Computed values

Pb2Hg2S3Se (space group R3m) by MACE-MPA-0+D3(BJ) (machine-learned potential) -> formation energy per atom -0.36 eV/atom